First-principles data

At the DFT-r2SCAN level, a Ga atom (bonded to 4 O; 2.77 Å from the defect) at an O vacancy holding one H (charge -1; as H on metal; the missing O was bonded to 2 Ga and 1 Zn; nearest metals Ga at 1.8 Å, Zn at 2.0 Å, Ga at 2.8 Å, Zn at 3.1 Å and Zn at 3.6 Å) in underdense amorphous InGaZnO₄ of density 5.24 g/cm³ (remark: not checked against measurements; a learned potential made the glass; it may ionize in a larger cell; metals trap two of the electrons, and in HSE06 such forms are almost never as stable as charge +1; without the cell's charged background, about 0.2 eV higher per unit of positive charge; with the core hole its sign may differ) shows a Ga 1s XPS binding energy shift (initial-state approximation) referenced to the mean of all Ga sites in the defect-free film of 0.28 eV and an initial-state ΔBE(Ga 1s) vs. the same atom without the defect of 0.26 eV.